At the r2SCAN level, Ti4Mn2SiC5 (P63/mmc) shows a total magnetic moment per atom of 0.00 μB/atom.
At the r2SCAN level, Sc2BiTe (P63/mmc, no. 194) shows a total magnetic moment per atom of 0.00 μB/atom.
At the r2SCAN level, Fe3CoSi4 (R3, no. 146) shows a total magnetic moment per atom of 0.40 μB/atom.
At the PBEsol level, iridium dioxide (IrO2) (P42/mnm, no. 136) shows a total magnetic moment per atom of 0.00 μB/atom.
At the r2SCAN level, Sc2CrMoN5 (P-1, no. 2) shows a total magnetic moment per atom of 0.00 μB/atom.
According to r2SCAN+rVV10, GeSeS (I212121, no. 24) has a total magnetic moment per atom of 0.00 μB/atom.
According to r2SCAN, V3Pd5Cu (Imm2, no. 44) has a total magnetic moment per atom of 0.00 μB/atom.
At the r2SCAN level, CaHfO (P3m1) (remark: the magnetic order is undecided) shows a total magnetic moment per atom of 0.00 μB/atom.